DFT results

Within DFT-PBEsol, Ba2 O6 Sc1 Sn1 [P4/mmm] (P4/mmm ordering, 67% unlike pairs) is found to have a V/N of 14.2 Å³ per atom.